First-principles data

When a freestanding (111) membrane of 5 cation layers taken from the rhombohedral R3 polymorph of HfO2 (indexed on a 5.1 × 5.1 × 5.1 Å cell, at -1.5% biaxial strain, bare, faces named by its polarization as cut) is calculated with r2SCAN+rVV10 (remark: not checked against measurements; the film left that phase as it relaxed, and what it became depends on the search), the effective coordination number (ECoN) of cation layer 1 from the positive polar face is 6.6, the effective coordination number (ECoN) of cation layer 2 from the positive polar face is 7.3, the effective coordination number (ECoN) of cation layer 3 from the positive polar face is 7.1, the effective coordination number (ECoN) of cation layer 4 from the positive polar face is 7.3 and the effective coordination number (ECoN) of cation layer 5 from the positive polar face is 6.6.
We ran r2SCAN+rVV10 on an unsupported 3-cation-layer Hf0.5Zr0.5O2 (-111) slab cleaved from the monoclinic P21/c phase (Hf/Zr alternating plane by plane, lateral cell relaxed, areas of the unrelaxed cut, unpassivated) (remark: not checked against measurements) and found that its mean effective coordination number CN_eff for cation plane 1 from the top surface and its counterpart from the bottom surface is 5.9 and its mean effective coordination number CN_eff for cation plane 2 from the top surface and its counterpart from the bottom surface is 6.8.
We ran r2SCAN+rVV10 on a free-standing ZrO2 slab (parent phase: tetragonal P42/nmc, orientation: (101), cation layers: 5) (orientation given for a 3.6 × 3.6 × 5.2 Å bulk cell, each surface with 4 NH in place of 4 O per 45 Å²) (remark: not checked against measurements) and found that its mean effective coordination number CN_eff for cation plane 1 from the top surface and its counterpart from the bottom surface is 5.8, its mean effective coordination number CN_eff for cation plane 2 from the top surface and its counterpart from the bottom surface is 7.0 and its mean effective coordination number CN_eff for cation plane 3 from the top surface and its counterpart from the bottom surface is 6.9.